First-principles data

amorphous GaZnO_x (Ga/Zn = 1/2), O atom (neighbours Ga at 1.81 Å (which has 4 O), Ga at 1.83 Å (4 O), Zn at 1.99 Å (4 O)), pristine structure from quench run 1, 1 eV line broadening, absolute energy scale set by the measured peak of ZnO
functional: r2SCAN with a full core hole
remark: such values missed their lab check; a learned potential made the glass
O K-edge absorption threshold (taken at a cross-section of 0.25 Mb): 532.75 eV
intensity-weighted mean energy of the O K-edge absorption (528–548 eV): 538.58 eV
position of the 1st of 4 absorption peaks at the O K edge: 535.3 eV
position of the 2nd of 4 oxygen K-edge absorption peaks: 538.5 eV
O K-edge absorption peak energy (3rd of 4 peaks): 543.2 eV
O K-edge NEXAFS peak position (4th of 4): 547.0 eV

amorphous InGaZnO4 quenched at 270 K/ps, O atom (neighbours Zn at 2.06 Å (which has 5 O), In at 2.10 Å (6 O), Zn at 2.12 Å (5 O), In at 2.21 Å (6 O)), pristine structure from quench run 6, 1 eV line broadening, absolute energy scale set by the measured peak of ZnO
functional: r2SCAN with a full core hole
remark: such values missed their lab check; a learned potential made the glass
O K-edge absorption threshold (taken at a cross-section of 0.25 Mb): 531.13 eV
intensity-weighted mean energy of the O K-edge absorption (528–548 eV): 538.59 eV
position of the 1st of 3 absorption peaks at the O K edge: 532.7 eV
position of the 2nd of 3 oxygen K-edge absorption peaks: 539.9 eV
O K-edge absorption peak energy (3rd of 3 peaks): 545.4 eV

a-In–Ga–Zn–O with cation ratio In:Ga:Zn = 1:3:6, O atom (neighbours Zn at 1.98 Å (which has 4 O), Zn at 1.99 Å (4 O), Zn at 2.01 Å (4 O), In at 2.18 Å (3 O); 1.54 Å from the defect) at an O vacancy (charge 0; the missing O was bonded to 1 In, 1 Ga and 2 Zn; nearest metals In at 1.6 Å, Ga at 1.9 Å, Zn at 2.1 Å, Zn at 2.1 Å and Zn at 3.5 Å), convolved with a 1 eV broadening function, energies calibrated on the observed peak of ZnO
functional: r2SCAN with a full core hole
remark: such values missed their lab check; a learned potential made the glass
O K-edge absorption threshold (taken at a cross-section of 0.25 Mb): 531.85 eV
intensity-weighted mean energy of the O K-edge absorption (528–548 eV): 538.53 eV
position of the 1st of 3 absorption peaks at the O K edge: 535.0 eV
position of the 2nd of 3 oxygen K-edge absorption peaks: 541.9 eV
O K-edge absorption peak energy (3rd of 3 peaks): 544.7 eV

amorphous In-Zn oxide (In:Zn = 1:3), O atom (neighbours Zn at 1.95 Å (which has 4 O), Zn at 2.05 Å (5 O), In at 2.14 Å (4 O), In at 2.27 Å (6 O); 1.93 Å from the defect) at an O vacancy (charge +2; the missing O was bonded to 1 In and 3 Zn; nearest metals Zn at 2.3 Å, In at 2.3 Å, Zn at 2.6 Å, Zn at 2.7 Å and Zn at 2.7 Å), 1 eV broadening, energy scale calibrated to ZnO's measured peak
functional: r2SCAN with half a core hole
remark: such values missed their lab check; a learned potential made the glass
O K-edge absorption threshold (taken at a cross-section of 0.25 Mb): 531.36 eV
intensity-weighted mean energy of the O K-edge absorption (528–548 eV): 538.51 eV
position of the 1st of 3 absorption peaks at the O K edge: 534.6 eV
position of the 2nd of 3 oxygen K-edge absorption peaks: 541.1 eV
O K-edge absorption peak energy (3rd of 3 peaks): 544.5 eV